Crystal, Symmetry, Theory, Remark, Result
monoclinic CdO8PuTe2, "C2/m, monoclinic", r²SCAN+rVV10, -, atomic volume 15 Å^3/atom
monoclinic Sb3Sr2Zn2, "C2/m, monoclinic", r2SCAN, -, band gap Eg neglecting spin-orbit coupling (r2SCAN) 0.13 eV
Ca2YScS4, P2/m, r2SCAN, -, elastic stiffness C11 149 GPa; elastic stiffness C12 38.1 GPa; elastic stiffness C13 52.0 GPa; elastic stiffness C22 148 GPa; elastic stiffness C23 52.0 GPa; elastic stiffness C33 135 GPa
rhombohedral Ca2Pd3Zn, "R-3m, rhombohedral", r2SCAN, -, Pd 4d PDOS per atom integrated over occupied states 9.6; occupied Pd 4d band centre relative to EF -3.04 eV; Zn 3d PDOS per atom integrated over occupied states 10; occupied Zn 3d band centre relative to EF -7.33 eV
triclinic C5H8LiNO4, "P1, triclinic", r²SCAN + spin-orbit coupling, -, VB spin splitting 0.00 meV; spin-splitting energy ΔE (CB) 0.00 meV
Sc6Ir5Cu, Immm, r2SCAN, -, "ħω_p 3.80 eV; rms electron group velocity at EF 4.90 ×10⁵ m/s; ρ0λ product 17.5 ×10⁻¹⁶ Ω m²; ωp,min 3.01 eV; largest intraband plasma frequency 4.17 eV; product of resistivity and electron mean free path along the most favourable axis 15.0 ×10⁻¹⁶ Ω m²"
Sr3Th2ZrAs6, C2/m, r²SCAN+rVV10, -, Th 6d PDOS per atom integrated over occupied states 2.5; Th 5f PDOS per atom integrated over occupied states 0.6; barycentre of the filled part of the Th 5f band referenced to the valence band edge Ev -1.16 eV; Zr 4d PDOS per atom integrated over occupied states 2.6; As 4s PDOS per atom integrated over occupied states 1.6; barycentre of the filled part of the As 4s band referenced to the valence band edge Ev -9.80 eV
Gd9Bi5O5, P4/n, r2SCAN, -, atomic volume 24 Å^3/atom
orthorhombic NiPtTi2, "Pmmn, orthorhombic", r2SCAN, -, mean Bader charge on titanium atoms 1.46 e; mean Bader charge on nickel atoms -1.13 e; mean Bader charge on platinum atoms -1.79 e
Y3IrI3, P21/m, r²SCAN+rVV10, -, "ħω_p 1.49 eV; rms electron group velocity at EF 2.59 ×10⁵ m/s; ρ0λ product 61.0 ×10⁻¹⁶ Ω m²; ωp,min 0.35 eV; largest intraband plasma frequency 2.18 eV; product of resistivity and electron mean free path along the most favourable axis 29.5 ×10⁻¹⁶ Ω m²"
tetragonal Ni4Sb4Zr3, "I-42m, tetragonal", r2SCAN, -, ratio of bulk to shear moduli (K/G) 1.71; longitudinal wave velocity 5.29 km/s; shear wave velocity 3.03 km/s; mean sound velocity vm 3.37 km/s; Debye temperature (ΘD) 369 K; minimum lattice thermal conductivity 0.85 W/mK
orthorhombic As3PbS6Tl, "Fdd2, orthorhombic", r²SCAN shifted to the HSE06 gap, -, refractive index extrapolated to infinite wavelength 2.80; electronic dielectric constant 7.82; real part of the complex refractive index at 589 nm 3.12; optical anisotropy Δn in the long-wavelength limit 0.199; Δn at 589 nm 0.274; lowest photon energy with direct absorption coefficient α_dir ≥ 1 μm⁻¹ 2.50 eV
Sr2Pb2GdCu3O8, P4/mmm, r²SCAN+U, -, shortest Cu–O bond length 1.86 Å; shortest Pb–O bond length 2.15 Å; shortest Gd–O bond length 2.42 Å; shortest Sr–O bond length 2.57 Å
rhombohedral CS14, "R-3m, rhombohedral", r²SCAN+rVV10, -, energy separation between the two highest valence bands 0.03 eV
monoclinic Si2SnTe6, "C2/c, monoclinic", r²SCAN+rVV10 shifted to the HSE06 gap, -, calculated energy difference ΔE (absorption onset minus band gap) 0.29 eV; lowest photon energy with direct absorption coefficient α_dir ≥ 10 μm⁻¹ 1.15 eV; absorption coefficient at 589 nm from direct transitions 28 per μm; ideal solar conversion efficiency of a 0.5 micron thick PV cell without phonon-assisted absorption 15.6 %
monoclinic InLi2S4Sb, "P2/m, monoclinic", r2SCAN, -, energy above the ground-state hull 60 meV per atom; cohesive energy 3.39 eV per atom; D_calc 4.01 g cm⁻³; formation energy with SOC -0.896 eV per atom
hexagonal ScTi5, "P-62m, hexagonal", r2SCAN, "metallic, and in good metals electrons carry most of the heat", electronic thermal conductivity from the Wiedemann–Franz law at 300 K 12 W/mK; ratio of bulk to shear moduli (K/G) 1.79; longitudinal wave velocity 5.94 km/s; shear wave velocity 3.36 km/s; mean sound velocity vm 3.74 km/s; Debye temperature (ΘD) 422 K; minimum lattice thermal conductivity 1.0 W/mK
hexagonal Ga6In2Mg, "P6/mmm, hexagonal", r2SCAN, -, Im ε_inter at ħω = 3 eV 4.2; Im ε_inter at ħω = 5 eV 1.5
Gd3Co2Ge4, C2/m, r2SCAN, -, Ge 4s PDOS per atom integrated over occupied states 1.4; occupied Ge 4s band centre relative to EF -8.87 eV; Ge 4p PDOS per atom integrated over occupied states 2.9; occupied Ge 4p band centre relative to EF -2.92 eV
Y4Cu3Au, Pmm2, r2SCAN, "metallic, and in good metals electrons carry most of the heat", ratio of bulk to shear moduli (K/G) 4.69; longitudinal wave velocity 3.72 km/s; shear wave velocity 1.52 km/s; mean sound velocity vm 1.72 km/s; Debye temperature (ΘD) 182 K; minimum lattice thermal conductivity 0.48 W/mK
rhombohedral IrNi8Sc3, "R3m, rhombohedral", r2SCAN, -, net magnetization 0.2 μB per atom
TlNi2Se2, I4/mmm, r2SCAN, -, mean Tl Bader volume 28.0 Å3; mean Ni Bader volume 12.2 Å3; mean Se Bader volume 24.4 Å3
monoclinic C6N4O, "P21/c, monoclinic", r²SCAN+rVV10, -, conduction-band density-of-states effective mass 3.9 m_e; 300 K effective density of conduction-band states NC 1.9e+20 per cm³; E_CB2 − E_CB1 0.00 eV; effective mass of a hole (m*h) 4.7 m_e; hole DOS mass mdh 4.1 m_e; effective density of states in the valence band at 300 K 2.1e+20 per cm³
Sc3Sb2Te, P63/mmc, r²SCAN+rVV10, -, Im ε_inter at ħω = 0.5 eV 34; Im ε_inter at ħω = 0.75 eV 21; Im ε_inter at ħω = 1 eV 13; Im ε_inter at ħω = 1.25 eV 10; Im ε_inter at ħω = 1.5 eV 8.9; Im ε_inter at ħω = 2 eV 9.6